Computed values

Q: What does r2SCAN+rVV10 give for a Ce (001) coating on rock salt-type TiN (001)?
A: The reversible work per unit area to separate the interface into two free surfaces is 2.12 J m-2, the work of adhesion Wad (at most 2γ_metal) is 2.12 J m-2, the Young's contact angle is 63.3 degrees and the vertical distance across the interface is 2.51 Å.

Q: What does r2SCAN+rVV10 give for a ThN (111) [Fm-3m]/Lu2Si2O7 (110) [C2/m] stack, coincidence cell 2 (remark: this method failed a lab check: work of separation)?
A: The work per unit area to separate the interface into two free surfaces is 1.19 J m-2.

Task: estimate the r2SCAN+rVV10 result for Ima2 Ba2In2O5(100) on F-43m InP(110), fit 2.
Answer: work per unit area to separate the interface into two free surfaces 1.92 J m-2, shortest film–substrate distance 2.05 Å and interface dipole Δ -0.728 eV

Task: estimate the r2SCAN+rVV10 result for double-layer HfZrSe4 (remark: this method failed a lab check: work of separation).
Answer: energy per unit area required to separate the layers 0.287 J m-2

Q: What does r2SCAN+rVV10 give for a CuBSe2 (103) [I-42d]/CuAlS2 (103) [I-42d] stack?
A: The work per unit area to separate the interface into two free surfaces is 1.80 J m-2, the shortest film–substrate distance is 1.94 Å and the interface dipole Δ is -0.517 eV.

Q: What does r2SCAN+rVV10 give for R-3m Sr2NBr(0001) on R-3c Al2O3(0001)?
A: The work per unit area to separate the interface into two free surfaces is 0.344 J m-2, the shortest film–substrate distance is 2.61 Å and the interface dipole Δ is -1.11 eV.

Q: What does r2SCAN+rVV10 give for a TiAl3 (001) [I4/mmm]/Pd4Se (110) [P-421c] stack, coincidence cell 3?
A: The work per unit area to separate the interface into two free surfaces is 4.62 J m-2, the shortest film–substrate distance is 2.41 Å and the work function of TiAl3 minus that of Pd4Se is -0.481 eV.

Q: What does r2SCAN+rVV10 give for a SrTiN2 (001) [P4/nmm]/La4Ti3O12 (10-14) [R-3] stack?
A: The work per unit area to separate the interface into two free surfaces is 1.22 J m-2, the shortest film–substrate distance is 2.03 Å and the interface dipole Δ is -1.31 eV.

Task: estimate the r2SCAN+rVV10 result for a Ti4O5 (001) [I4/m]/Mo (100) [Im-3m] stack.
Answer: work per unit area to separate the interface into two free surfaces 3.46 J m-2 and shortest film–substrate distance 2.18 Å

Q: What does r2SCAN+rVV10 give for a Cu (111) coating on fluorite-type SrF2 (111) (remark: this method failed a lab check: a work of adhesion's change between two substrates)?
A: The reversible work per unit area to separate the interface into two free surfaces is 0.460 J m-2, the work of adhesion Wad (at most 2γ_metal) is 0.461 J m-2 and the Young's contact angle is 139 degrees.

Task: estimate the r2SCAN+rVV10 result for a HfMo2 (100) [Fd-3m]/NbAu2 (11-20) [P6/mmm] stack, coincidence cell 2.
Answer: work per unit area to separate the interface into two free surfaces 4.45 J m-2, shortest film–substrate distance 2.65 Å and work function of HfMo2 minus that of NbAu2 -1.36 eV

Task: estimate the r2SCAN+rVV10 result for Pnma La2TiO5(001) on Pnma SrH2(100).
Answer: work per unit area to separate the interface into two free surfaces 1.12 J m-2, shortest film–substrate distance 1.85 Å and interface dipole Δ -1.14 eV